First-principles data

When wolframite-structured MgWO$_4$(010) covered by Zn(0001) is calculated with r²SCAN+rVV10 (remark: this method failed a lab check: a work of adhesion's change between two substrates), the W$_{sep}$ is 0.430 J m-2, the min(W$_{sep}$, 2γ_metal) is 0.425 J m-2 and the equilibrium contact angle is 105 deg. When a bilayer with PtTe$_2$ on top of GeSe is calculated with r²SCAN+rVV10 with HSE06 band edges (remark: this method failed a lab check: barrier for holes), the valence band step from the top layer to the bottom layer is -0.446 eV. When Cs$_2$HgO$_2$(001) (I4/mmm)/BaHCl(001) (P4/nmm), coincidence cell 2 is calculated with r²SCAN+rVV10 with HSE06 band edges, the valence band step from the substrate to the film is 2.37 eV and the conduction band step from the substrate to the film is 1.34 eV. We ran r²SCAN+rVV10 on the Ag$_2$BaSnS$_4$(100) (I222)/CaCN$_2$(01-12) (R-3m) interface and found that its W$_{sep}$ is 0.355 J m-2, its shortest interatomic distance across the interface is 2.20 Å and its potential step due to the interface dipole is 1.08 eV.